Calculated properties

| Formula | Case | Functional | Remark | Result |
|---|---|---|---|---|
| an O vacancy with added F near the interface of SiO2 on Si0.75Ge0.25(001) strained to Si | 0.4 Å into the amorphous SiO2 from interface 1 | DFT-HSE06 | one site in one model; one charge is only metastable; its depth differs with its charge; this method missed its lab check | transition level above valence band of Si0.75Ge0.25 (0/-1) 0.92 eV |
| Pt on Si's site near the interface of pseudomorphic Si0.75Ge0.25 on Si(001) | 2.1 Å into the Si0.75Ge0.25 from interface 1, at a site bonded to 4 Si | DFT-HSE06 | one site in one model | transition level above valence band of Si0.75Ge0.25 (0/-1) 0.65 eV; transition level below conduction band of Si0.75Ge0.25 (0/-1) 0.26 eV; transition level above valence band of Si (0/-1) 0.92 eV; transition level below conduction band of Si (0/-1) 0.21 eV |